Computed values

formula  case  functional  remark  log10 of the net rate per site in s⁻¹, ignoring competing reactions (150 °C)  log10 of the net rate per site in s⁻¹, ignoring competing reactions (250 °C)  log10 of the net rate per site in s⁻¹, ignoring competing reactions (350 °C)
methylated amorphous SiO2 (a model of SiOCH), with 2.8 Si-CH3 and 1.4 OH per nm²  reaction [C4H11O3Si]* + Ru(tmm)(CO)3 → [C4H11O3Si]Ru(tmm)(CO)2* + CO (Ru(tmm)(CO)3 = tricarbonyl(trimethylenemethane)ruthenium) at a full inhibitor layer of butyltrihydroxysilane (bound by Si(nBu)(OH)3 → SiC4H11O3* + H*; 2.8 per nm²), 1.45 nm² cell, gas at 10 Pa  transition-state theory on r²SCAN+rVV10  not checked against measurements; an unconfirmed saddle; one patch of a glass that a learned potential made; the slab may have a lower form; with estimated vibrations  -16.7  -13.6  -11.5